Q: What does HISS give for fcc Rh ((110) plane strained biaxially by -2%)?
A: The electronic DOS in a window of about ±0.2 eV centered on the Fermi energy is 0.721 states/eV per atom, the ⟨vF⟩ is 9.034 10⁵ m/s, the strain energy per atom is 20.77 meV/atom and the average in-plane normal stress (+ tensile, − compressive) is -12.88 GPa.